{"compound": "GaAs (gallium(III) arsenide)", "space_group": "F4̄3m", "system": "periodically ordered alloy containing 1 Mn_Ga per 8 Ga lattice sites, electrically neutral F4̄3m cell of Ga₇MnAs₈, shear loading along [112̄] on (111), fully relaxed apart from the imposed shear", "method": "r2SCAN meta-GGA", "separation of the gallium–arsenic neighbours most extended by the load when sheared to 35% strain [angstrom]": 2.572, "separation of the gallium–arsenic neighbours most extended by the load when sheared to 35.9% strain [angstrom]": 2.586, "separation of the gallium–arsenic neighbours most extended by the load when sheared to 36.8% strain [angstrom]": 2.605, "separation of the gallium–arsenic neighbours most extended by the load when sheared to 38.5% strain [angstrom]": 2.629}